First-principles data

Task: estimate the r²SCAN result for Ga-site B complexed with the N self-interstitial (B_Ga–N_i) in wurtzite gallium(III) nitride (P63mc, #186) (charge +3, Cs symmetry, local vibrational mode: the highest of 13, shared by the defect's N and B).
Answer: Δω_harm (¹⁴N → ¹⁵N at the defect N) -26.6 cm⁻¹ and isotopic shift Δν in the harmonic approximation (¹⁰B relative to ¹¹B at the B atom of the defect) 16.2 cm⁻¹

Task: estimate the rev-vdW-DF2 result for the reaction Ti(N(CH3)2)3(Cp)* → Ti(N(CH3)2)2(Cp)* + N(CH3)2* on Si-terminated C54-TiSi2(111) precovered with 2.8 (Cp) per nm² (surface cell area 1.82 nm²) (remark: this method missed its lab check on clean surfaces' barriers).
Answer: activation energy (Ea) relative to the adsorbed reactant state 1.40 eV and apparent activation barrier, referenced to the gas-phase reactant 0.71 eV

Task: estimate the HSE result for Ga-site Be complexed with a vacancy on the O sublattice (BeGa–VO) in beta-gallia (spin-1/2 complex with net charge 0 and nearly Cs symmetry, on the gallium and oxygen sites with 4 O and 3 Ga neighbors at mean distances of 1.84 and 1.91 Å respectively) (remark: this charge is never the stable one).
Answer: total beryllium spin population 0.04 electrons, total gallium spin population 0.56 electrons and total oxygen spin population 0.40 electrons

Task: estimate the r²SCAN result for interstitial H in amorphous In-Ti oxide (In:Ti = 5:1) (charge -1, as a hydroxyl whose O is bonded to Ti at 2.08 Å, In at 2.13 Å, with the next O 2.02 Å from H) (remark: a learned potential made the glass; this method's wavenumbers just missed their lab check).
Answer: harmonic O-H stretching frequency 3655 cm⁻¹, interatomic distance of the O–H bond 0.967 angstrom and Bader charge of H 0.55 e

Q: What does HSE06//r2SCAN+rVV10 give for mixed H/Cl-terminated Ge(111), made from the one-H-per-top-Ge-atom surface by replacing 2.4 H per nm² with Cl (1.25 nm² surface cell) (remark: r2SCAN+rVV10 missed its lab check on level shifts)?
A: The E_VBM − E_vac for the upper half of the slab is -5.56 eV and the CBM of the slab's upper half vs. vacuum is -4.40 eV.

Q: What does RPBE//rev-vdW-DF2 give for the reaction Ir(cod)(Cp)* → Ir(cod)* + (Cp)* on Ir(111) precovered with 7.4 O per nm² (1.61 nm² cell, cod: 1,5-cyclooctadiene) (remark: DFT didn't follow the whole path; the reactant is unbound in this method, so this means little)?
A: The activation energy (Ea) relative to the adsorbed reactant state is 2.34 eV.

Task: estimate the HSE06 on r2SCAN geometries result for an O atom (bonded to 2 In and 2 Ga; 3.32 Å from the defect) at interstitial H (charge +1; as a hydroxyl; nearest metals Ga at 2.6 Å, In at 2.7 Å, In at 2.7 Å, Zn at 3.2 Å and Ga at 3.2 Å) in amorphous mixed oxide of indium, gallium and zinc in the atomic proportions 2:3:1 (remark: such values missed their lab check; a learned potential made the glass; includes a lasting rearrangement of the glass).
Answer: ¹⁷O quadrupolar coupling constant C_Q 3.00 MHz

Task: estimate the HSE result for P-site O (OP) in ordered Ga0.75Al0.25P (P-43m, #215) (ordered alloy) (remark: this method missed its lab check).
Answer: maximum stable charge state, q_max 1 e and lower limit of the stable charge states -1 e

Task: estimate the rev-vdW-DF2 + harmonic transition-state theory result for inward diffusion of O at the Ni/Si-terminated NiSi(010) surface (axes b < a < c, the most weakly bound atom of an adsorbed layer of 5.2 O atoms/nm² (3 per cell), with the others left on the surface, from its most stable site on the surface to that up to 2.15 Å deep) (remark: not checked against measurements; a lower route may have been missed).
Answer: lg(k/s⁻¹) at 200 °C -10.1, lg(k/s⁻¹) at 300 °C -6.1 and lg(k/s⁻¹) at 400 °C -3.3

Task: estimate the harmonic transition-state theory on rev-vdW-DF2 result for decomposition of SiH3Cl* to SiH3* + Cl* on Co/Si-terminated CoSi(100) preloaded with 1.9 (EtCp)/nm² (surface cell area 1.56 nm²) (remark: this method missed its lab check on clean surfaces' barriers; it may split as it lands).
Answer: base-10 logarithm of the forward reaction rate constant in s⁻¹ at 200 °C 9.2, base-10 logarithm of the forward reaction rate constant in s⁻¹ at 300 °C 9.8 and base-10 logarithm of the forward reaction rate constant in s⁻¹ at 400 °C 10.3

Q: What does r2SCAN+rVV10 give for the reaction O-H* + O-SiH2(NEt2)* → (O)2SiH2* + HNEt2 (later ligand exchange; following O-H* + SiH2(NEt2)2 → O-SiH2(NEt2)* + HNEt2; the grafted Si is bonded to one O of the surface) on hydroxylated m-HfO2(001) with 7.6 bridging OH per nm² (1.06 nm² supercell) (remark: this method missed its lab check on barriers)?
A: The barrier height ΔE‡ is 0.86 eV and the reverse barrier height measured from the adsorbed product state is 1.47 eV.

Q: What does LAK on r2SCAN geometries give for an In atom (bonded to 6 O; 3.67 Å from the defect) at an O vacancy (charge +2; the missing O was bonded to 3 In; nearest metals In at 2.3 Å, In at 2.5 Å, In at 3.2 Å, In at 3.6 Å and In at 3.7 Å) in amorphous indium-zinc oxide (5:1 In:Zn) (remark: such values missed their lab check, which had only other elements; a learned potential made the glass; includes a lasting rearrangement of the glass)?
A: The indium-115 quadrupolar coupling C_Q is -274 MHz.